formula	symmetry	system	functional	band gap by G0W0 from HSE06 [eV]	least direct gap within one spin by G0W0 from HSE06 [eV]	splitting of the conduction edge between the spins by G0W0 from HSE06 [eV]	splitting of the valence edge between the spins by G0W0 from HSE06 [eV]
Rb2MnF4	I4/mmm	start: HSE06	G0W0@HSE06	7.33	7.42	0.00	0.00
Bi$_{2}$NiO$_{6}$	P4$_{2}$/mnm, No. 136	start: HSE06	G0W0@HSE06	0.67	0.7	0.00	0.00